1. amorphous SiOCN with 11 at.% H (Si40O40N18C10H14 model), one He atom, at one cell's bottleneck, in a ring of 8 Si, 2 C, 1 N and 5 O atoms, centred 2.14 Å from the nearest atom of the undisturbed glass, closest contact He to H 2.19 Å: r2SCAN+rVV10 (remark: the glass is a bond-switching model) hop length 8.1 Å, maximum net host-atom displacement Δr_max for the jump 0.0 Å, ETS − E(shallower site) for that single hop at coarser settings 0.31 eV, ETS − E(deeper site) for that single hop at coarser settings 0.33 eV
2. vitreous As2Se3, one H2 molecule, at one cell's bottleneck, centred 2.2 Å from the nearest atom of the undisturbed glass, closest contact H to Se 2.59 Å: r2SCAN+rVV10 (remark: a learned potential made the glass; a lower path may be missing) hop length 3.0 Å, maximum net host-atom displacement Δr_max for the jump 1.3 Å, ETS − E(shallower site) for that single hop at coarser settings 0.09 eV, ETS − E(deeper site) for that single hop at coarser settings 0.43 eV
3. a-SiOₓ (x = 1.75, Si40O70 model), one triplet O2 molecule, at one cell's bottleneck, in a ring of 7 Si and 7 O atoms, centred 1.99 Å from the nearest atom of the undisturbed glass, closest contact O to O 2.49 Å: r2SCAN+rVV10 (remark: the glass is a bond-switching model; the search can miss sites where the gas takes an electron or reacts) hop length 8.2 Å, maximum net host-atom displacement Δr_max for the jump 0.0 Å, ETS − E(shallower site) for that single hop at coarser settings 0.96 eV, ETS − E(deeper site) for that single hop at coarser settings 0.98 eV
4. vitreous GeSe2, one Kr atom, at one cell's bottleneck, centred 2 Å from the nearest atom of the undisturbed glass, closest contact Kr to Se 3.25 Å: r2SCAN+rVV10 (remark: a learned potential made the glass; one of the path's saddles is unconfirmed, so the barrier may be too low) hop length 6.7 Å, maximum net host-atom displacement Δr_max for the jump 0.8 Å, ETS − E(shallower site) for that single hop at coarser settings 0.13 eV, ETS − E(deeper site) for that single hop at coarser settings 1.09 eV